{"formula": "K2NiPuO6", "sg": "I4/mmm", "xc": "r²SCAN+U", "VB effective density of states at 300 K [per cm³]": 1.2e+20, "valence-band separation Ev1 − Ev2 within the VBM spin channel [eV]": 0.30, "E_VBM − E_VBM(opposite spin) [eV]": 0.29}
{"formula": "LaHfNbO₆", "sg": "P-31c", "xc": "DFT (r2SCAN)", "Nb 4d orbital occupancy per atom": 2.5, "centre of gravity of the occupied Nb 4d states with respect to the top of the valence band [eV]": -3.37, "O 2p orbital occupancy per atom": 4.9, "centre of gravity of the occupied O 2p states with respect to the top of the valence band [eV]": -1.78}
{"formula": "Zr₆RhCu₅", "sg": "Cmmm", "xc": "DFT (r2SCAN)", "bulk modulus [GPa]": 131}
{"formula": "Ca3PdGa3Sn2", "sg": "P-62m", "case": "119Sn Mössbauer spectrum", "xc": "DFT (r2SCAN)", "isomer shift at Sn nuclei (CaSnO₃ or SnO₂ standard) [mm/s]": 2.02, "Mössbauer quadrupole splitting of tin [mm/s]": 2.12, "EFG Vzz (Sn) [×10²¹ V/m²]": -25.5, "electric field gradient asymmetry η at the tin nucleus": 0.00}
{"formula": "K₃Li₂IO₆", "sg": "C2/m", "xc": "DFT (r2SCAN)", "formation energy from the elements [eV/atom]": -1.49}
{"formula": "Mg₂InSn₂", "sg": "P4/mbm", "xc": "DFT (r2SCAN)", "nearest-neighbour Mg–Sn distance [Å]": 3.01, "nearest-neighbour spacing d(In–In) [Å]": 3.19}
{"formula": "GdYRh₂Ga", "sg": "Imm2", "xc": "DFT (r2SCAN)", "nearest-neighbour Rh–Ga distance [Å]": 2.56, "nearest-neighbour Gd–Rh distance [Å]": 2.90, "nearest-neighbour Y–Rh distance [Å]": 2.91}
{"formula": "LuAgS₂", "sg": "I4₁/amd", "xc": "r²SCAN + spin-orbit coupling", "r2SCAN band gap with spin-orbit coupling [eV]": 1.17}
{"formula": "YMgSi₂", "sg": "I4₁/amd", "xc": "DFT (r2SCAN)", "ε2^inter(3 eV)": 18, "ε2^inter(5 eV)": 7.7}
{"formula": "Ba₄IrO₆", "sg": "R-3c", "xc": "DFT (r2SCAN)", "dE_g/dP [meV/GPa]": -11.8, "calculated change in band gap per unit volumetric strain [eV]": 1.03, "calculated volume deformation potential of the minimum direct band gap [eV]": 1.04, "logarithmic derivative of the magnetic moment with respect to volume": 0.16, "bulk modulus [GPa]": 87.3}
{"formula": "NaCd₂GaS₄", "sg": "I-42m", "xc": "DFT (r2SCAN)", "formation energy from the elements [eV/atom]": -0.96}
{"formula": "Hf₄Rh₅Ir", "sg": "C2/m", "xc": "DFT (r2SCAN)", "real dielectric function ε1(633 nm)": 4.9, "optical dielectric constant (imaginary part, 633 nm)": 24}
{"formula": "C₁₂H₁₈Mn₃N₄O₁₈", "sg": "P-1", "xc": "r²SCAN+U+rVV10", "N 2p orbital occupancy per atom": 3.4, "centre of gravity of the occupied N 2p states with respect to the top of the valence band [eV]": -4.93, "H 1s orbital occupancy per atom": 0.4, "centre of gravity of the occupied H 1s states with respect to the top of the valence band [eV]": -8.24, "Mn 3d orbital occupancy per atom": 5.2, "centre of gravity of the occupied Mn 3d states with respect to the top of the valence band [eV]": -2.36}
{"formula": "Mg₆RhZn", "sg": "I4/mmm", "xc": "DFT (r2SCAN)", "partial DOS of Rh 4d states at EF per eV and Rh atom": 0.37, "partial DOS of Zn 3d states at EF per eV and Zn atom": 0.004}
{"formula": "Rb₂Sc(IO₃)₆", "sg": "R-3", "xc": "DFT (r2SCAN)", "EFG Vzz (Rb) [×10²¹ V/m²]": 2.15, "electric field gradient asymmetry η at the rubidium nucleus": 0.00, "Rb NQCC (absolute value) [MHz]": 6.95, "highest pure quadrupole resonance frequency of rubidium [MHz]": 3.48, "EFG Vzz (Sc) [×10²¹ V/m²]": -0.30, "electric field gradient asymmetry η at the scandium nucleus": 0.00}
{"formula": "La₄N₃", "sg": "R-3m", "xc": "r²SCAN+rVV10", "partial DOS of La 5d states at EF per eV and La atom": 0.47, "partial DOS of La 4f states at EF per eV and La atom": 0.056, "partial DOS of N 2p states at EF per eV and N atom": 0.051}